First-principles data

SevenNet-0 (machine-learned potential) predicts that L10 PtCo (space group P4/mmm, #123) ([100]–[001] shear strain: +2.25%) has an E_strain of 2.049 meV atom⁻¹ and a shear stress τ of 2.147 GPa.
LDA (VWN) predicts that trigonal Pt7Co2 (space group P-31m, #162) has a magnetic moment per atom of 0.7 Bohr magnetons per atom.
MS2 predicts that monoclinic Ge5Si4C3 (space group Pm, #6) ([001]–[010] shear strain: +1.8%) has a density of states within about 0.4 eV of the Fermi energy of 0.061 states/eV per atom.
HSE12s predicts that cubic AlCoRhMn (space group F-43m, #216) (remark: doubtful) has a polycrystalline longitudinal elastic wave velocity v_l of 5.329 km s⁻¹, a polycrystalline transverse sound velocity of 2.858 km s⁻¹ and an elastic Debye temperature θ_D of 395.3 K.
HSE06 hybrid DFT gives SrGeF6 (space group R-3m) a formation enthalpy of -3.2 eV atom⁻¹.
QSGW predicts that tetragonal PbZrSn2O6 (space group P4mm, #99) has a calculated lowest direct band-gap energy E_dir of 4.192 eV.
GGA-PBEsol predicts that Ca2MgRu2 (space group Immm) (remark: without LO-TO splitting) has a top zone-centre optical mode of 332 cm-1.
r2SCAN meta-GGA gives hexagonal Ga3Co2Zr3 (space group P-62m, #189) a density of states within about 0.2 eV of the Fermi energy of 0.531 states/eV per atom.
DFT-LDA gives ilmenite-type MgGeO3 (remark: doubtful: it includes the strain energy of another functional's geometry) a formation enthalpy of -2.4 eV atom⁻¹. Measurements on MgGeO3 (phase not stated) find a formation enthalpy of -1208.3 kJ/mol, or -2.5046 eV/atom (298 K).
v2-sregTM predicts that tetragonal TaTi5Sb2 (space group P-4m2, #115) (uniaxially strained by +1% along [001]) (remark: doubtful: the average over energy may be far from the value at the Fermi level itself, and can even change the other way) has a density of states within about 0.2 eV of the Fermi energy of 1.555 states/eV per atom.
GGA-PBEsol predicts that La2Ni3MnGa4 (space group P-4m2) has a lowest zone-center optical phonon frequency (negative if imaginary) of 54.48 cm-1.
Stillinger-Weber (force field) gives trigonal ZnHg3S2Se2 (space group P3m1, #156) (uniaxially strained by -0.5% along [1-100]) an E_strain of 0.133 meV atom⁻¹ and a uniaxial stress (tension positive) of -0.331 GPa.
HSE03 gives monoclinic Al2Ru2Nd2C (space group C2/m, #12) a magnetic moment per atom of 0.9 Bohr magnetons per atom.
r2SCAN meta-GGA gives tetragonal ZnRhSr2N (space group P4/mmm, #123) a cell volume per atom of 22 Å³ per atom.
r2SCAN meta-GGA predicts that monoclinic GaZnCuSe3 (space group Cc, #9) has a density ρ of 5.437 g/cc, an average nearest-neighbor distance ⟨d_NN⟩ of 2.406 Å, an a of 6.859 Å, a cell parameter along the b axis of 11.95 Å, a lattice constant c of 6.869 Å and a β angle of the conventional unit cell of 109.1 degrees.
LAK gives Cs3SbO4 (space group Imm2) a calculated bandgap of 3.4 eV.